{"compound": "Er2Mg", "space_group": "I4/mmm", "method": "LDA+U", "DOS within ~0.2 eV of E_F [states/eV per atom]": 1.985, "Fermi velocity averaged over the Fermi surface [10⁵ m/s]": 1.261, "spin polarization ratio near the Fermi energy [%]": -61.16, "largest local spin magnetic moment μ_spin [μB]": 2.256}